compound; space group; case; functional; mean distance to the closest neighbouring atom [Å]; mean Au-site bond distance (CN = 8) [Å]
Sc₃Pd₂Au; P4/mmm, tetragonal; on the lattice of Sc3Pd2Cu; r2SCAN meta-GGA; 2.828; 2.875